Relaxed structures from a DFT study of a Ga vacancy near the interface of SiO2 on GaN(1-100)

They can include metastable forms and reference structures, such as a clean host or a free molecule. Learned potentials proposed many of the starting structures, and made any amorphous part.

A periodic cell (Ga79H4N80O70Si35, charge -2, net moment 1 μB), relaxed in r2SCAN:
268
Lattice="12.7344 0 0 0 10.3688 0 -0.7418 0.9081 25.2844" pbc="T T T"
N 10.898 4.71 0.403
Ga 10.91 2.725 0.607
N 1.411 4.754 0.65
N 4.583 4.844 0.619
Ga 1.395 8.049 0.618
N 10.854 9.897 0.647
N 1.474 10.036 0.588
Ga 1.416 2.796 0.665
N 7.711 4.62 0.684
Ga 10.936 7.943 0.664
Ga 7.748 8.022 0.706
Ga 4.601 2.88 0.8
Ga 4.556 8.065 0.816
N 4.63 10.018 0.825
Ga 7.734 2.7 0.935
N 7.705 9.99 0.901
Ga 12.527 0.251 1.517
N 12.54 2.195 1.528
Ga 12.496 5.419 1.47
Ga 9.341 5.358 1.554
Ga 2.972 5.478 1.599
N 9.347 7.309 1.624
N 12.555 7.374 1.579
Ga 9.355 0.229 1.748
Ga 2.99 0.287 1.698
N 2.991 2.237 1.669
N 9.389 2.168 1.697
Ga 6.175 5.426 1.664
N 2.926 7.422 1.67
N 6.164 7.37 1.685
Ga 6.157 0.271 1.845
N 6.115 2.21 1.823
N 12.523 4.78 3.325
Ga 12.495 2.8 3.425
N 2.979 4.807 3.426
N 9.343 4.764 3.404
Ga 12.534 8.008 3.43
N 12.541 9.954 3.367
Ga 2.967 2.848 3.504
N 6.156 4.796 3.49
Ga 2.942 8.024 3.51
Ga 6.167 7.998 3.534
Ga 9.357 7.973 3.476
N 9.353 9.915 3.528
N 2.973 9.978 3.493
Ga 6.164 2.843 3.613
Ga 9.415 2.797 3.556
N 6.152 9.944 3.608
N 10.986 2.148 4.274
Ga 1.351 5.417 4.34
Ga 10.954 5.386 4.305
Ga 1.348 0.248 4.374
Ga 10.97 0.285 4.408
N 1.374 2.199 4.361
N 4.543 2.198 4.444
N 7.774 2.178 4.439
Ga 4.551 5.437 4.401
Ga 7.779 5.407 4.396
N 1.361 7.368 4.409
N 4.543 7.383 4.422
N 7.766 7.352 4.419
N 10.963 7.353 4.376
Ga 4.543 0.245 4.462
Ga 7.783 0.223 4.465
Ga 1.304 2.809 6.22
N 1.374 4.781 6.182
N 4.557 4.791 6.233
N 7.749 4.77 6.227
N 10.94 5.007 6.187
Ga 1.365 8.015 6.25
Ga 10.955 7.996 6.234
N 10.946 9.933 6.223
N 1.364 9.955 6.204
Ga 4.546 2.832 6.269
Ga 7.806 2.799 6.286
Ga 4.545 8.014 6.27
Ga 7.764 8.001 6.261
N 7.758 9.935 6.274
N 4.543 9.959 6.275
Ga 12.502 0.294 7.139
N 2.96 2.193 7.133
Ga 2.948 5.418 7.13
Ga 6.164 5.41 7.146
Ga 2.93 10.616 7.148
Ga 9.379 0.288 7.151
N -0.113 2.155 7.216
N 6.132 2.191 7.155
Ga -0.189 5.388 7.159
Ga 9.332 5.37 7.168
N 9.359 7.343 7.162
N -0.19 7.358 7.209
N 2.953 7.373 7.202
N 6.145 7.363 7.169
Ga 6.161 10.611 7.152
N 9.212 2.138 7.282
Ga -0.243 2.806 8.936
Ga 2.94 2.816 8.95
Ga 6.173 2.816 8.981
Ga 9.342 2.802 8.995
N -0.22 4.779 9.006
N 2.95 4.783 8.972
N 6.166 4.779 8.994
N 9.347 4.769 9.017
Ga -0.186 8.011 9.047
Ga 2.95 8.02 9.049
Ga 6.144 8.011 8.999
Ga 9.369 8.005 8.979
N -0.212 9.944 8.993
N 9.354 9.942 9.001
N 2.949 9.963 8.988
N 6.144 9.958 8.985
N 1.372 2.174 9.892
N 4.557 2.179 9.867
Ga 1.365 5.438 9.906
Ga 4.554 5.426 9.865
Ga 7.764 5.388 9.934
Ga 10.928 5.395 9.941
N 7.758 7.343 9.865
Ga 1.362 10.586 9.917
Ga 4.545 10.591 9.892
Ga 7.748 10.628 9.861
Ga 10.942 10.601 9.896
N 7.718 2.206 10.001
N 10.929 2.186 9.962
N 10.952 7.348 9.955
N 4.546 7.38 9.981
N 1.401 7.385 10.085
Ga 1.376 2.862 11.641
Ga 7.769 8.029 11.636
Ga 4.545 2.836 11.655
N 1.358 4.828 11.731
N 4.557 4.798 11.683
N 10.945 9.945 11.733
N 4.526 9.954 11.726
N 7.716 9.971 11.677
Ga 7.705 2.825 11.824
Ga 10.934 2.835 11.769
N 7.78 4.771 11.813
N 10.904 4.787 11.812
Ga 4.572 8.02 11.833
Ga 10.951 8 11.758
N 1.382 9.927 11.759
Ga 1.402 8.008 11.994
N 2.951 2.226 12.543
N -0.166 2.141 12.63
N 6.245 7.33 12.618
Ga 9.32 10.579 12.585
N 6.073 2.135 12.742
N 9.333 2.142 12.663
Ga -0.22 5.361 12.748
Ga 2.98 5.406 12.653
Ga 6.141 5.371 12.652
N 9.318 7.416 12.654
Ga -0.206 10.539 12.685
Ga 6.129 10.542 12.656
Ga 2.954 10.61 12.711
Ga 9.34 5.433 12.8
N -0.246 7.317 12.912
N 3.103 7.363 13.119
H 9.368 2.408 13.648
Si 0.033 2.759 14.247
Si 2.891 2.864 14.174
O 5.979 4.411 14.197
O 2.884 4.453 14.168
O 6.09 9.539 14.196
O 9.164 9.774 14.195
H 2.881 10.282 14.191
Si 5.742 2.837 14.332
O -0.197 4.342 14.269
Si 6.373 7.967 14.254
Si 9.217 8.178 14.251
O -0.228 9.615 14.279
Si 12.147 8.073 14.504
O 9.463 5.04 14.594
O 1.503 2.308 14.806
O 4.263 2.363 14.858
Si 3.633 7.478 14.878
O 7.829 7.602 14.899
O 5.214 7.087 14.969
O 10.603 7.753 14.95
O 11.648 1.928 15.073
O 6.671 2.158 15.438
O 3.674 8.915 15.688
O 0.163 7.381 15.757
O 2.855 6.451 15.858
Si 9.36 4.726 16.161
O 7.9 4.153 16.529
Si 11.369 2.312 16.607
O 10.379 3.555 16.623
Si 7.269 2.715 16.82
O 8.252 1.496 17.149
O 0.035 2.742 17.277
O 9.616 5.895 17.251
Si 3.9 9.17 17.284
O 10.784 1.055 17.439
Si 0.1 7.6 17.369
Si 2.788 6.426 17.485
O 0.407 9.18 17.564
O 2.807 10.309 17.666
O 1.246 6.604 17.945
O 3.635 7.72 17.979
O 5.295 9.636 17.998
O 6.291 2.96 18.068
Si 9.36 1.099 18.21
O 3.418 5.107 18.173
O 11.486 7.313 18.196
Si 1.441 9.999 18.481
Si 10.123 6.556 18.627
Si 0.429 2.516 18.823
O 9.024 10.046 18.817
O 0.814 0.976 19.072
O 1.641 3.477 19.143
O 8.943 7.53 19.143
O 9.399 2.26 19.341
O 4.147 2.804 19.378
Si 3.107 4.03 19.354
Si 5.735 2.567 19.521
Si 5.628 9.854 19.598
O 1.825 9.008 19.673
O 6.045 1.025 19.843
O 11.944 2.946 19.769
O 10.441 5.615 19.932
Si 8.555 8.915 19.853
O 6.937 8.988 20.05
Si 10.588 2.403 20.439
O 4.304 9.565 20.509
O 6.382 3.435 20.731
O 3.15 4.668 20.826
Si 2.91 8.77 20.826
O 10.885 0.912 20.948
O 3.309 7.225 20.872
O 8.168 5.339 21.14
O 5.486 5.843 21.21
O 9.421 9.105 21.224
Si 9.77 5.098 21.329
O 10.091 3.514 21.491
Si 6.693 4.803 21.54
Si 3.888 5.899 21.529
O 12.059 8.992 21.774
Si 10.715 9.918 21.807
O 2.062 9.13 22.139
O 10.359 5.789 22.699
Si 0.585 9.291 22.796
O 3.477 5.825 23.099
O 0.333 10.882 23.099
O 6.699 4.683 23.154
O 10.538 10.444 23.311
O 2.647 0.875 23.83
O 8.216 11.052 23.819
O 8.273 6.598 23.913
O 5.434 11.069 23.88
Si 9.878 6.476 24.11
O 5.633 6.824 24.095
Si 6.901 5.859 24.25
O 0.551 8.432 24.154
Si 9.747 1.046 24.301
Si 1.116 1.288 24.259
O 0.831 2.857 24.335
O 10.088 2.611 24.35
Si 4.046 6.639 24.372
O 10.423 7.947 24.357
Si 6.864 1.173 24.55
Si 4.039 1.3 24.503
O 4.07 2.898 24.531
O 3.492 8.123 24.514
H 7.046 8.725 24.481
O 6.927 2.748 24.644
H 0.704 6.013 24.974

A periodic cell (Ga79H4N80O70Si35, charge -2, net moment 1 μB), relaxed in r2SCAN:
268
Lattice="12.7344 0 0 0 10.3688 0 -0.7418 0.9081 25.2844" pbc="T T T"
N 10.903 4.708 0.408
Ga 10.916 2.726 0.613
N 4.589 4.844 0.622
Ga 1.399 8.047 0.615
N 10.861 9.894 0.648
N 1.482 10.036 0.585
Ga 1.422 2.799 0.665
N 7.72 4.617 0.693
N 1.414 4.754 0.654
Ga 10.94 7.938 0.665
Ga 7.755 8.018 0.705
Ga 4.613 2.881 0.804
Ga 4.563 8.064 0.815
N 4.637 10.018 0.824
N 7.712 9.988 0.904
Ga 7.75 2.701 0.959
Ga 12.534 0.249 1.514
N 12.548 2.194 1.531
Ga 12.497 5.416 1.484
Ga 9.353 5.353 1.574
Ga 2.977 5.479 1.599
N 9.349 7.305 1.621
N 12.562 7.371 1.575
Ga 2.997 0.285 1.695
N 2.999 2.235 1.667
N 9.407 2.167 1.722
Ga 6.183 5.425 1.669
N 2.932 7.423 1.668
N 6.17 7.369 1.685
Ga 9.362 0.228 1.752
Ga 6.164 0.269 1.847
N 6.123 2.208 1.833
N 12.521 4.779 3.333
Ga 12.497 2.806 3.421
N 2.984 4.809 3.427
N 9.357 4.76 3.419
Ga 12.534 8.001 3.426
N 12.554 9.948 3.36
Ga 2.98 2.852 3.494
N 6.161 4.796 3.495
Ga 2.947 8.023 3.507
Ga 6.175 7.995 3.535
Ga 9.364 7.964 3.475
N 9.351 9.909 3.527
N 2.979 9.978 3.493
Ga 6.176 2.844 3.621
Ga 9.44 2.8 3.589
N 6.155 9.943 3.61
N 11.014 2.109 4.29
Ga 1.348 5.419 4.334
Ga 1.352 0.246 4.364
Ga 10.974 0.248 4.394
N 1.382 2.199 4.353
N 4.546 2.199 4.448
N 7.785 2.176 4.449
Ga 4.556 5.438 4.403
Ga 7.792 5.401 4.404
Ga 10.96 5.377 4.391
N 7.769 7.348 4.42
N 1.367 7.369 4.408
N 4.547 7.384 4.422
N 10.968 7.366 4.359
Ga 4.549 0.245 4.46
Ga 7.787 0.223 4.466
Ga 1.339 2.846 6.172
N 1.371 4.79 6.184
N 4.556 4.793 6.237
N 7.757 4.769 6.235
N 10.951 4.928 6.2
Ga 10.947 7.944 6.23
Ga 1.368 8.008 6.248
N 10.936 9.911 6.22
N 1.367 9.959 6.2
Ga 4.548 2.838 6.268
Ga 7.822 2.806 6.291
Ga 4.55 8.014 6.268
Ga 7.766 7.995 6.263
N 7.749 9.932 6.273
N 4.541 9.963 6.275
N 2.935 2.195 7.133
Ga 2.945 5.426 7.128
Ga 6.176 5.41 7.144
Ga 9.399 5.361 7.129
Ga 12.484 5.402 7.12
Ga 2.934 10.611 7.146
Ga 12.489 10.564 7.128
Ga 9.365 0.262 7.156
N -0.054 2.101 7.239
N 6.13 2.194 7.158
N -0.174 7.383 7.219
N 2.957 7.378 7.202
N 6.142 7.363 7.171
N 9.344 7.356 7.172
Ga 6.162 10.613 7.152
N 9.214 2.11 7.295
Ga 2.939 2.83 8.95
Ga 6.167 2.823 8.981
Ga 9.324 2.814 8.995
Ga 12.457 2.846 8.973
N -0.228 4.789 8.998
N 2.945 4.79 8.971
N 6.16 4.782 8.996
N 9.341 4.772 9.014
Ga -0.189 8.009 9.046
Ga 2.948 8.021 9.048
Ga 6.142 8.011 8.997
Ga 9.36 8.002 8.976
N 9.347 9.94 9.012
N -0.218 9.953 8.995
N 2.943 9.968 8.987
N 6.139 9.961 8.985
N 1.35 2.179 9.86
N 4.545 2.182 9.863
Ga 1.356 5.447 9.896
Ga 4.552 5.433 9.864
Ga 7.764 5.392 9.926
Ga 10.914 5.402 9.935
N 7.751 7.346 9.871
Ga 1.359 10.584 9.916
Ga 4.543 10.592 9.891
Ga 7.741 10.631 9.863
Ga 10.929 10.603 9.898
N 7.707 2.209 10.003
N 10.916 2.191 9.961
N 4.541 7.386 9.982
N 10.949 7.354 9.957
N 1.399 7.392 10.086
Ga 1.361 2.869 11.627
Ga 7.763 8.033 11.637
Ga 4.539 2.842 11.651
N 1.35 4.832 11.721
N 4.55 4.802 11.681
N 4.519 9.958 11.726
N 7.708 9.975 11.679
N 10.939 9.95 11.733
Ga 7.696 2.832 11.825
Ga 10.92 2.845 11.773
N 7.773 4.776 11.815
N 10.896 4.793 11.811
Ga 4.567 8.023 11.833
Ga 10.944 8.003 11.758
N 1.374 9.934 11.756
Ga 1.397 8.012 11.994
N 2.936 2.229 12.524
N -0.176 2.146 12.62
Ga 2.971 5.41 12.646
N 6.238 7.335 12.62
Ga 9.312 10.582 12.586
N 6.064 2.139 12.741
N 9.323 2.146 12.663
Ga -0.228 5.366 12.743
Ga 6.135 5.376 12.651
N 9.312 7.422 12.656
Ga -0.214 10.544 12.685
Ga 6.123 10.546 12.658
Ga 2.948 10.614 12.707
Ga 9.333 5.439 12.801
N -0.251 7.322 12.911
N 3.096 7.366 13.117
H 9.36 2.412 13.648
Si 0.024 2.764 14.239
Si 2.877 2.866 14.161
O 5.966 4.414 14.197
O 2.869 4.454 14.159
O 6.083 9.544 14.197
O 9.16 9.78 14.197
H 2.873 10.291 14.188
Si 5.73 2.84 14.33
O -0.201 4.346 14.263
Si 6.366 7.972 14.256
Si 9.213 8.184 14.253
O -0.23 9.619 14.277
Si 12.143 8.077 14.504
O 9.468 5.046 14.594
O 1.492 2.306 14.794
O 4.248 2.362 14.843
Si 3.627 7.479 14.878
O 7.824 7.608 14.9
O 5.208 7.091 14.971
O 10.599 7.759 14.952
O 11.637 1.934 15.064
O 6.65 2.159 15.443
O 3.663 8.917 15.686
O 0.16 7.383 15.755
O 2.851 6.448 15.855
Si 9.361 4.728 16.16
O 7.9 4.15 16.514
Si 11.366 2.311 16.602
O 10.384 3.562 16.625
Si 7.263 2.718 16.818
O 8.246 1.499 17.144
O 0.038 2.728 17.27
O 9.606 5.894 17.255
Si 3.896 9.169 17.282
O 10.777 1.054 17.43
Si 0.097 7.598 17.368
Si 2.786 6.424 17.482
O 0.404 9.178 17.565
O 2.803 10.308 17.668
O 1.243 6.601 17.941
O 3.632 7.718 17.975
O 5.292 9.635 17.992
O 6.293 2.973 18.07
Si 9.355 1.1 18.205
O 3.415 5.105 18.171
O 11.483 7.309 18.192
Si 1.439 9.995 18.484
Si 10.12 6.556 18.629
Si 0.429 2.51 18.819
O 9.019 10.047 18.812
O 0.809 0.97 19.076
O 1.645 3.467 19.135
O 8.943 7.532 19.145
O 9.398 2.261 19.336
O 4.152 2.812 19.388
Si 3.105 4.031 19.354
Si 5.74 2.571 19.523
Si 5.628 9.856 19.592
O 1.826 9 19.671
O 6.05 1.027 19.831
O 11.942 2.948 19.758
O 10.441 5.617 19.934
Si 8.554 8.918 19.853
O 6.935 8.989 20.047
Si 10.588 2.404 20.433
O 4.303 9.574 20.502
O 6.393 3.428 20.737
O 3.135 4.678 20.823
Si 2.914 8.773 20.826
O 10.887 0.914 20.942
O 3.324 7.232 20.879
O 8.169 5.339 21.145
O 5.484 5.829 21.212
O 9.421 9.111 21.222
Si 9.771 5.098 21.333
O 10.093 3.513 21.488
Si 6.697 4.796 21.547
Si 3.888 5.897 21.532
O 12.062 8.997 21.771
Si 10.717 9.922 21.805
O 2.065 9.136 22.137
O 10.362 5.785 22.702
Si 0.588 9.295 22.794
O 3.479 5.822 23.102
O 0.339 10.886 23.097
O 6.703 4.675 23.16
O 10.543 10.448 23.308
O 2.655 0.881 23.829
O 8.222 11.054 23.821
O 8.277 6.591 23.915
O 5.445 11.079 23.881
Si 9.882 6.473 24.115
O 5.64 6.814 24.099
O 0.555 8.434 24.15
Si 9.753 1.047 24.304
Si 1.123 1.291 24.258
O 0.837 2.859 24.336
Si 6.908 5.85 24.258
O 10.093 2.612 24.357
Si 4.053 6.635 24.375
O 10.425 7.946 24.356
Si 4.048 1.304 24.504
O 4.081 2.902 24.534
O 3.501 8.12 24.513
H 7.042 8.727 24.478
Si 6.874 1.178 24.556
O 6.947 2.752 24.665
H 0.703 6.015 24.978

A periodic cell (Ga79H4N80O70Si35, charge -1), relaxed in r2SCAN:
268
Lattice="12.7344 0 0 0 10.3688 0 -0.7418 0.9081 25.2844" pbc="T T T"
N 10.94 4.684 0.415
Ga 11.077 2.723 0.55
N 1.565 10.049 0.534
Ga 1.556 2.83 0.585
N 1.462 4.781 0.619
Ga 10.974 7.919 0.628
Ga 1.447 8.061 0.581
N 10.926 9.873 0.618
N 4.618 4.864 0.667
Ga 7.771 8.009 0.674
N 7.773 4.563 0.797
Ga 4.604 8.084 0.799
N 4.706 10.049 0.8
Ga 4.699 2.921 0.876
N 7.772 9.984 0.925
Ga 7.927 2.727 1.316
Ga 12.617 0.251 1.44
N -0.037 2.197 1.433
Ga 12.541 5.438 1.443
N 12.598 7.386 1.542
Ga 9.392 5.365 1.582
Ga 3 5.506 1.607
N 9.374 7.305 1.606
N 2.967 7.45 1.65
Ga 9.44 0.12 1.747
Ga 3.049 0.305 1.676
N 3.067 2.256 1.673
Ga 6.205 5.451 1.698
N 6.202 7.392 1.694
Ga 6.209 0.262 1.866
N 6.208 2.201 1.917
N 9.851 2.034 2.018
Ga 12.505 2.853 3.244
N 12.484 4.801 3.295
N 12.533 9.99 3.304
N 10.661 2.053 3.402
N 2.945 4.822 3.423
Ga 12.539 8.029 3.387
Ga 2.915 2.867 3.503
N 6.117 4.817 3.518
N 9.301 4.863 3.475
Ga 9.322 7.941 3.471
Ga 2.93 8.047 3.495
Ga 6.141 8.025 3.546
N 9.288 9.87 3.521
N 2.955 10.005 3.47
N 6.129 9.968 3.626
Ga 6.101 2.877 3.692
Ga 9.32 3.094 4.154
Ga 10.915 0.18 4.281
N 1.258 2.22 4.322
Ga 1.321 5.434 4.337
N 10.965 7.435 4.332
Ga 1.324 0.263 4.356
Ga 4.502 5.461 4.421
Ga 10.966 5.492 4.369
N 1.343 7.388 4.378
N 4.518 7.404 4.417
N 7.729 7.394 4.436
Ga 7.754 0.228 4.488
Ga 4.508 0.262 4.472
N 4.476 2.216 4.466
N 7.708 2.201 4.542
Ga 7.694 5.483 4.452
N 10.869 4.873 6.115
N 10.904 10.012 6.138
Ga 1.23 2.839 6.212
N 1.317 4.801 6.163
N 4.504 4.813 6.241
Ga 1.319 8.021 6.238
Ga 10.92 8.027 6.213
N 1.327 9.964 6.168
Ga 4.465 2.86 6.296
N 7.689 4.794 6.251
Ga 4.499 8.03 6.277
Ga 7.725 8.03 6.291
N 4.494 9.974 6.271
N 7.705 9.963 6.285
Ga 7.663 2.833 6.416
Ga 2.877 0.259 7.145
Ga 9.332 0.31 7.141
Ga 12.473 0.304 7.118
N 2.88 2.206 7.119
Ga 2.879 5.435 7.133
Ga 9.358 5.387 7.115
Ga 12.41 5.371 7.09
N 9.329 7.386 7.142
N -0.203 2.159 7.154
N 6.028 2.197 7.198
N 9.182 2.17 7.222
Ga 6.106 5.441 7.172
N 2.904 7.387 7.189
N 6.098 7.388 7.171
N 12.493 7.377 7.176
Ga 6.099 10.616 7.171
Ga 2.878 2.828 8.949
Ga 12.433 2.819 8.889
Ga 6.103 2.835 9.023
Ga 9.312 2.828 8.965
N 2.9 4.792 8.962
N 6.115 4.793 9.002
N 9.306 4.79 8.982
N 12.46 4.791 8.962
Ga -0.232 8.013 9.022
Ga 2.899 8.029 9.047
Ga 6.097 8.022 9.012
Ga 9.332 8.019 8.968
N -0.262 9.95 8.958
N 2.9 9.973 8.974
N 6.096 9.969 8.99
N 9.315 9.963 8.973
N 1.305 2.181 9.863
N 4.49 2.186 9.871
N 10.884 2.197 9.932
Ga 1.302 5.444 9.881
Ga 4.498 5.438 9.871
Ga 7.733 5.401 9.92
Ga 10.885 5.403 9.92
N 7.72 7.356 9.852
N 10.91 7.359 9.938
Ga 1.308 10.593 9.903
Ga 4.491 10.598 9.897
Ga 7.708 10.639 9.855
Ga 10.903 10.613 9.882
N 7.683 2.22 9.972
N 4.495 7.391 9.976
N 1.35 7.393 10.065
Ga 1.323 2.867 11.62
Ga 7.733 8.034 11.63
Ga 4.494 2.843 11.662
Ga 10.893 2.844 11.746
N 1.311 4.834 11.705
N 4.513 4.802 11.68
Ga 10.914 8.005 11.747
N 1.335 9.932 11.741
N 4.48 9.958 11.723
N 7.678 9.978 11.662
N 10.904 9.951 11.712
Ga 7.669 2.833 11.811
N 7.743 4.779 11.799
N 10.863 4.794 11.789
Ga 4.527 8.024 11.836
Ga 1.356 8.013 11.984
N 2.896 2.227 12.526
N -0.214 2.145 12.61
N 9.295 2.148 12.642
Ga 2.928 5.411 12.64
Ga 6.103 5.374 12.646
N 6.207 7.334 12.603
N 9.282 7.42 12.643
Ga 6.089 10.546 12.648
Ga 9.283 10.585 12.575
N 6.036 2.139 12.729
Ga -0.264 5.366 12.732
Ga -0.25 10.545 12.675
Ga 2.904 10.613 12.705
Ga 9.307 5.437 12.792
N -0.287 7.322 12.902
N 3.059 7.364 13.11
H 9.336 2.419 13.626
Si -0.01 2.765 14.227
Si 2.843 2.867 14.159
O -0.232 4.348 14.249
O 5.951 4.408 14.189
O 2.835 4.455 14.152
Si 6.337 7.968 14.243
Si 9.183 8.182 14.242
O 6.053 9.541 14.184
O 9.128 9.778 14.181
H 2.827 10.276 14.183
Si 5.705 2.835 14.327
O -0.269 9.62 14.266
Si 12.111 8.078 14.5
O 9.467 5.032 14.58
O 1.457 2.307 14.787
O 4.22 2.365 14.834
Si 3.597 7.468 14.873
O 7.794 7.603 14.885
O 10.567 7.756 14.944
O 5.179 7.082 14.952
O 11.608 1.937 15.059
O 6.617 2.144 15.442
O 3.639 8.904 15.684
O 0.132 7.39 15.754
O 2.832 6.433 15.854
Si 9.36 4.714 16.148
O 7.905 4.118 16.486
Si 11.366 2.308 16.604
O 10.401 3.573 16.642
Si 7.254 2.699 16.808
O 8.228 1.472 17.139
O 9.577 5.889 17.242
O 0.051 2.697 17.264
Si 3.885 9.148 17.279
O 10.77 1.051 17.425
Si 0.079 7.582 17.37
Si 2.769 6.406 17.48
O 0.392 9.157 17.594
O 2.8 10.286 17.683
O 1.225 6.58 17.935
O 3.616 7.699 17.975
O 5.293 9.601 17.979
O 6.305 2.979 18.074
Si 9.346 1.076 18.192
O 3.399 5.092 18.182
O 11.469 7.279 18.199
Si 1.437 9.973 18.501
Si 10.103 6.525 18.621
Si 0.432 2.489 18.816
O 9.038 10.013 18.796
O 0.812 0.951 19.095
O 1.637 3.452 19.164
O 8.933 7.497 19.161
O 9.38 2.221 19.342
O 4.15 2.793 19.378
Si 3.102 4.013 19.362
Si 5.737 2.549 19.51
Si 5.641 9.832 19.573
O 11.928 2.934 19.735
O 1.833 8.98 19.693
O 6.053 1.005 19.803
Si 8.565 8.897 19.845
O 10.408 5.57 19.925
O 6.95 8.978 20.047
Si 10.588 2.376 20.414
O 4.326 9.547 20.498
O 6.38 3.382 20.751
O 3.16 4.645 20.842
Si 2.945 8.74 20.819
O 10.914 0.893 20.935
O 3.361 7.199 20.88
O 8.162 5.283 21.221
O 9.449 9.089 21.212
Si 9.77 5.05 21.331
O 5.507 5.785 21.312
O 10.097 3.467 21.492
Si 6.695 4.717 21.6
Si 3.9 5.866 21.558
O -0.625 8.984 21.75
Si 10.753 9.893 21.774
O 2.122 9.097 22.153
O 10.386 5.742 22.698
Si 0.635 9.278 22.769
O 3.482 5.817 23.133
O 0.433 10.878 23.069
O 6.701 4.5 23.223
O 10.605 10.407 23.295
O 2.784 0.951 23.786
O 8.297 11.127 23.809
O 5.609 0.963 23.911
O 8.28 6.452 23.955
Si 9.889 6.42 24.098
O 0.57 8.424 24.134
Si 1.23 1.305 24.2
O 5.698 6.686 24.176
Si 9.847 1.04 24.272
O 10.245 2.593 24.334
O 0.95 2.875 24.273
Si 6.935 5.678 24.319
O 10.397 7.906 24.334
Si 4.097 6.61 24.394
H 7.042 8.727 24.445
Si 4.146 1.401 24.509
O 3.604 8.12 24.505
Si 7.032 1.3 24.641
O 4.184 2.996 24.589
O 7.426 2.816 25.016
H 0.758 6.07 24.954
